DFT results

| formula | system | method | remark | result |
|---|---|---|---|---|
| Mo(110)-(2×1)-O (θ = 1/2, 3-fold hollow sites) | I atom (bonded to Hf, and to 2 Mo of the surface) of intact adsorbed HfI4, coverage = 0.89/nm2 | PBEsol ΔSCF on r²SCAN+rVV10 geometries | not checked against measurements | I 3d5/2 binding energy shift relative to I bonded to Hf in gas-phase HfI4 (work function of the adsorbate-free surface added) -1.55 eV |
| the aqueous cleavage of the Ge-O bond of GeH2(SiH3)-OH (a cluster model of SiGe) by HF2⁻ | 3 further explicit waters, etchant at 1 mol/L, associative path | r²SCAN-D4/SMD//B3LYP-D4 | this method missed its lab check | Gibbs free energy of association of the separated reactants into the reactant complex at 25 °C 14.3 kJ mol⁻¹; free-energy difference at 25 °C (first intermediate, an adduct, minus separated reactants) 35.1 kJ mol⁻¹; free energy of the second transition state (2 hydrogen transfers) with respect to the isolated reactants at 25 °C 39.2 kJ mol⁻¹; G_rel of intermediate 2 (adduct, 25 °C, reference: reactants at infinite separation) 18.9 kJ mol⁻¹; ΔG of the product complex vs. separated reactants (25 °C) 6.9 kJ mol⁻¹ |
| gas-phase dissociative ionization e⁻ + Ru(PhEt)(C4H6) → Ru(C4H6) + PhEt⁺ + 2 e⁻ | PhEt: ethylbenzene, ligand: butadiene | PBE0-D3(BJ)//ωB97X-D3(BJ) | not checked against measurements | thermodynamic threshold energy at 0 K 11.59 eV |
| the reaction 2 [Al(N(CH3)2)3]2(g) + TiCl4(g) → TiAl2(s) + 2 Al(N(CH3)2)Cl2(g) + 10 CH3NCH2(g) + 5 H2(g) | - | RPBE//rev-vdW-DF2 | this method missed its lab check, putting depositions too far uphill | reaction energy without zero-point or thermal corrections 12.50 eV; reaction free energy at 200 °C with each gas at 1 bar 0.00 eV; reaction free energy at 300 °C with each gas at 1 bar -2.21 eV; reaction free energy at 400 °C with each gas at 1 bar -4.43 eV |
| breakup of the free negative ion SnCl2Br⁻ into SnClBr and Cl⁻ fragments | - | ωB97M-V//ωB97X-D3(BJ) | not checked against measurements | energy of dissociation at 0 K 2.38 eV |
| an O vacancy with added F near the interface of amorphous SiO2 on amorphous InGaZnO4 | 1.3 Å into the amorphous InGaZnO4 from interface 1 | r2SCAN meta-GGA | one site in one model; shallow levels aren't counted | stable charge state across the a-InGaZnO4 band gap 1 e |
| beta-silicon nitride | Si-site Al (Al_Si) | HSE06 hybrid DFT | the host's gap may be too narrow; not checked against measurements | (-/0) charge transition level above the VBM 0.61 eV; (-/0) charge transition level below the CBM 5.16 eV |
| Ru(CO)4(NH3)⁺ → Ru(CO)3(NH3)⁺ + CO (gas phase) | - | ωB97M-V//ωB97X-D3(BJ) | not checked against measurements; far from the other functionals | energy of dissociation at 0 K 0.93 eV |